Simulation summary

Crystal & Symmetry & System & Functional & Remark & Work function Φ [eV] \\
\hline
ZrPd2In & - & (110) film, about 7 Å thick, with Pb for the outermost In & LDA & - & 4.10 \\
Mo2Se3Te & Pm & sheet, 2 layers & r2SCAN+D3(BJ) & doubtful & 5.36 \\
BaMg$_{2}$Ag$_{2}$Ga$_{2}$(10-11) & R-3m & film thickness 7.8 Å & optPBE-vdW & - & 3.91 \\
Nb$_{4}$GeSe$_{8}$ & C2/m & sheet, 2L & r2SCAN+rVV10 & - & 5.66 \\
PdGeBi & C2/m & (100) surface, 8.8 Å film & LDA & - & 4.46 \\
Mg$_{3}$Pt$_{2}$PdGa$_{3}$(10-10) & P-62m & film thickness 18.1 Å & r2SCAN+D3(BJ)-ATM & - & 3.91 \\
BaCu$_{4}$P$_{2}$(1 1 0) & C2/m & film thickness 3.8 Å & HSEsol+SOC & - & 3.95 \\
Au$_{4}$InGa$_{2}$ & - & (10-11) film, film thickness ~11 Å, plane indexed on the ordered lattice, Si replacing the outermost Ga atoms & PBEsol & - & 4.58 \\
Fe$_{5}$CoNi$_{4}$ & - & (110) film, ~8 Å thick ({310} of the parent tetragonal lattice), outermost Fe replaced by Pt & rev-vdW-DF2 & - & 4.89 \\
Ta2Ni3 & P4/nmm & (110) surface, 8.9 Å film & HSE06 & - & 4.77 \\
ScAlGe(1 0 0) & P4/nmm & film thickness 11.6 Å & LDA & - & 3.94 \\
Zr$_{3}$TiTe$_{8}$ & R-3m & sheet, 2L & LDA & - & 5.14 \\